| formula | case | functional | remark | result |
|---|---|---|---|---|
| Si(100)-(2×1):H with one H per dimer atom | reaction Mo(CO)6 → Mo(CO)5* + CO, 1.18 nm² cell, gas at 10 Pa | transition-state theory on HSE06-D3(BJ)//r²SCAN+rVV10 | r2SCAN+rVV10 missed its lab check on sticking probabilities | k_B T² d ln k/dT for the reaction from the adsorbed state at 250 °C 1.37 eV; log10 of the forward rate constant from the adsorbed state (s⁻¹) at 250 °C 0.4; log10(k_−1/s⁻¹) for the reverse step at 250 °C 4.4; log10 of the reaction probability per surface collision at 250 °C -12.1 |
| Ir(111), with a quarter layer of O in fcc hollows (2×2) | Si atom (bonded to H and 3 C) of intact adsorbed SiHMe3, coverage 0.98 per nm² | PBEsol ΔSCF on r²SCAN+rVV10 geometries | its lab check passed, but had no case like this; at best metastable, as a reacted form is lower | binding energy E_b of the silicon 2p3/2 level with respect to the Fermi energy after calibration to one experimental line 100.05 eV |
| rhombohedral molybdenum disulfide | Fe interstitial defect | r²SCAN+rVV10 | a lower state may be missing | local magnetic moment on the Fe atom in charge state +1, within its PAW sphere 2.70 Bohr magnetons; local magnetic moment on the Fe atom in charge state 0, within its PAW sphere 1.91 Bohr magnetons; local magnetic moment on the Fe atom in charge state -1, within its PAW sphere 1.23 Bohr magnetons |
| atomic H adlayer on Si-terminated CoSi2(111) | 1.12 nm² cell | optB88-vdW//rev-vdW-DF2 | not checked against measurements | integral formation energy per adsorbate at 21.5 nm⁻², referred to gaseous H2 -0.06 eV; integral formation energy per adsorbate at 23.3 nm⁻², referred to gaseous H2 0.00 eV |
| cubic strontium titanate | Li at the Sr position | DFT (r2SCAN) | - | Bader charge of the Li atom in charge state +1 0.93 e; Bader charge of the Li atom in charge state -1 0.92 e |
| the reaction cyclo[CCHCHCHCH]* → CHCHCHCCH* on Cu(111) | - | harmonic transition-state theory on rev-vdW-DF2 | this method missed its lab check on barriers | decadic logarithm of the forward rate coefficient in s⁻¹ at 200 °C -5.1; decadic logarithm of the forward rate coefficient in s⁻¹ at 300 °C -1.9; decadic logarithm of the forward rate coefficient in s⁻¹ at 400 °C 0.3; lg(k_rev/s⁻¹) at 300 °C 4.1 |
| α-quartz SiO2(0001) with a geminal silanol density of 9.7 nm⁻² | etch step (*O)Si(OH)3 + HF(g) → *OH + SiF(OH)3(g) (HF breaking the last Si-O back bond; once the site has reacted with 1 H2O), 1.44 nm² cell | r²SCAN+rVV10 | - | energy of the highest occupied state of the initial slab, referenced to vacuum -7.95 eV; vacuum-referenced lowest unoccupied eigenvalue of the slab prior to the step -1.64 eV; top of the slab's occupied states relative to vacuum at the end of the step, with any evolved gas removed -8.13 eV; E_LUMO − E_vac of the slab (after the step, any gaseous product desorbed) -1.89 eV |
| amorphous TiO2 with 4.1 OH per nm² | MoO2Cl2 adsorbed on a full inhibitor layer of ethanol (bound by EtOH + OH* → C2H5O* + H2O; 4.1 per nm²), 1.46 nm² cell, gas at 10 Pa | transition-state theory on rev-vdW-DF2//r²SCAN+rVV10 | not checked against measurements; one patch of a glass that a learned potential made; with estimated vibrations | log10 of the equilibrium fractional coverage of the molecular (non-dissociated) precursor state at 400 °C, ignoring its reactions -7.4 |